First-principles data

formula; symmetry; system; theory; remark; highest Γ-point phonon frequency [cm⁻¹]
WTa₂Ti; P4/mmm; lattice parameters set to TiTa₂Cr values; HSE06; without LO-TO splitting; 261
AlPd₂Ta; P4/mmm; (001) plane strained biaxially by +2%, remaining dimensions unchanged; PET-OMat-S (machine-learned potential); without LO-TO splitting; 257
Al₃BN₂As₂; Cm; -; GGA-PBEsol; without LO-TO splitting; 795
TaRuPt4; F-43m; on the lattice of TaRuNi4; HSE06; without LO-TO splitting; 517
Zn₃Hg₂S₂Te₃; R3m; (101̄0) plane strained biaxially by +1%; r²SCAN; without LO-TO splitting; 312
In₄CdP₄Se; R3m; [11̄00], [112̄0] shear strain component = +2.4%; HSE06; without LO-TO splitting; 331
Cu₂CaSiS₄; I4̄2m; -; optPBE-vdW; without LO-TO splitting; 488
dimanganese phosphide; P4/nmm; -; SevenNet-l3i5 (machine-learned potential); "not the ground state; without LO-TO splitting"; 447
Al₄HgSb₄S; R3m; -; HSE06; without LO-TO splitting; 448
Cu3Au-type Cu₃Pt; -; external pressure of 3 GPa; r²SCAN; without LO-TO splitting; 243
Pb2ZnSeS2; C2/c; on the lattice of Pb2SnSeS2; GGA-PBEsol; without LO-TO splitting; 227
ruthenium monosilicide; Pnma; lattice parameters set to NiSi values; HSE06; without LO-TO splitting; 467